DFT-PBEsol run on In₂AlGaSb₄ [#121] finished: K0 = 46 GPa
DFT (r2SCAN) run on Re(0001) [#194], d_slab = 6.7 Å finished: computed Eg = 0.00 eV; vs lab value: bulk Re (phase not stated): band gap 0 eV (a metal, no gap)
SevenNet-0 (machine-learned potential) run on Nb₂O₅ [#63] finished: formation energy per atom = -2.52 eV per atom; vs lab value: Nb2O5 (phase not stated): formation enthalpy -1901 kJ/mol (298 K)
RPBE+SOC run on TiPtSi₂(010) [#31], d_slab = 11.2 Å finished: DOS near EF (about ±0.2 eV) = 0.727 states/eV per atom
MACE-MPA-0 (machine-learned potential) run on NbMoN₂ [#187], Ti_Mo, 1/9 substitution finished: substitutional energy = -3.43 eV
revPBE+D3(BJ) run on ordered GaSe₀.₂₅S₀.₇₅ [#156], Cl_Se, 1/4 substitution (remark: doubtful: it includes the strain energy of another functional's geometry) finished: substitutional energy = 0.53 eV
DFT-PBEsol run on WGeSi [#8], Bi_Si (next to 5 Ge and 5 W), 1/12 substitution finished: DOS near EF (about ±0.4 eV) = 0.224 states/eV per atom
DFT-PBE run on In₃P₂As(100) [#119], d_slab = 4.3 Å (remark: doubtful) finished: separation of the film's two opposite outermost atomic planes = 3.437 Å
revPBE run on CoCuO₄(100) [#65], d_slab = 6.0 Å (remark: doubtful) finished: work function φ = 7.18 eV
DFT-PBE run on theta-TaN [P-6m2], (11-20) surface, 4.4 Å film finished: γ_surf = 3.15 J/m2
DFT-PBE run on CaF₂, slab cut parallel to the (111) plane, thickness ~13 Å, Br replacing the outermost F atoms finished: average nearest-neighbor distance = 2.469 Å, thickness excluding van der Waals radii = 13.13 Å, dNN between a substituted site and the rest of the film = 2.854 Å
DFT-PBE run on MnCoB₂(100) [#31], d_slab = 4.5 Å finished: γ_surf = 3.00 J/m2